[PBEsol] MnPdTe4 in C2/m, (010) face, 6.0 Å film: work function φ = 4.71 eV
[PBEsol] La3Bi2Te in P-3m1, (11-20) face, 4.6 Å film: work function φ = 3.10 eV